Simulation summary

formula & space group & system & theory & remark & result \\
\hline
Mo$_3$S$_8$Ta & P$\bar{6}$m2, hexagonal & uniaxially strained by +4.5% along [0001] & GFN1-xTB (tight binding) & doubtful: it relaxed to a cell whose proportions differ from the given one's by over 8% & density of states within about 0.4 eV of the Fermi level 0.203 states/eV per atom; energy relative to the unstrained cell 7.179 meV/atom; uniaxial stress, positive in tension 2.531 GPa \\
C$_3$NbTaTi & P$\bar{3}$m1, trigonal & ordered, space group P$\bar{3}$m1, 33% unlike pairs & rev-vdW-DF2 & - & density of states within about 0.4 eV of the Fermi level 0.325 states/eV per atom \\
Co$_6$Nb$_7$ & R$\bar{3}$m, rhombohedral & uniaxially strained by -0.5% along [0001] & PBEsol & - & density of states within about 0.4 eV of the Fermi level 1.054 states/eV per atom; energy relative to the unstrained cell 0.327 meV/atom; uniaxial stress, positive in tension -1.482 GPa \\
Mn5Si3-type Nb$_5$Si$_3$ & - & - & PBE & - & density of states within about 0.4 eV of the Fermi level 0.706 states/eV per atom \\